Simulation summary

BiTeBr (bismuth telluride bromide) in #156
functional: HSE
calculated lowest direct bandgap: 1.73 eV
expt.: smallest direct gap 0.59 eV (absorption edge)

KAgAu2S2 in #164
functional: HSE
calculated lowest direct bandgap: 2.19 eV

Cu2BeS2 in #122
functional: HSE
calculated lowest direct bandgap: 2.50 eV

NiTi2S4 in Cm
functional: HSE
calculated lowest direct bandgap: 0.32 eV

V2O4·H2O in #42
functional: r²SCAN
calculated lowest direct bandgap: 2.12 eV

K2Ho4O7 in R32
functional: r²SCAN
remark: 4f levels left out
calculated lowest direct bandgap: 2.93 eV

antiferroelectric potassium cyanide
functional: GGA-PBE
calculated lowest direct bandgap: 5.47 eV

MgCd2ZnPo4 in #121
functional: HSE
calculated lowest direct bandgap: 0.67 eV